Calculated properties

Formula & Symmetry & System & Theory & Volume per atom [Å3/atom] \\
\hline
CuPt-ordered InGaAs2 & R3m & -1.5% biaxial strain in the (0001) plane & GGA-PBE & 26.4 \\
orthorhombic scandium tantalum boride (ScTaB₂) & Pmn2₁ & +0.75% biaxial strain in the (010) plane & PET-OMat-S (machine-learned potential) & 12.3 \\
ScGe2SbSe5 & P3m1 & - & LDA & 23.0 \\
monoclinic As₂GaN₃ & Pm & - & PET-MAD-S 1.6 (machine-learned potential) & 14.1 \\
trigonal lead magnesium sulfide (PbMgS₂) & P3m1 & - & MACE-MPA-0 (machine-learned potential) & 29.1 \\
MnFePd3Ni3 & P4mm & -0.5% biaxial strain in the (001) plane & GGA-PBEsol & 12.5 \\
orthorhombic intermetallic FeCoNi₂ & Pmm2 & - & vdW-DF & 11.6 \\
YSc2InN4 & Pmm2 & +2% biaxial strain in the (001) plane & PET-OMAD-S (machine-learned potential) & 12.7 \\